Simulation summary

wurtzite GaAs, (11-20)-oriented surface, thickness t = 8.1 Å; PBE; E_vac − E_CBM 3.81 eV; vs experimental value: GaAs (F-43m): electron affinity 4.07 eV (p-type)
PtS2 (P-3m1, trigonal), nanosheet, layer number N = 1; r2SCAN; E_vac − E_CBM 4.61 eV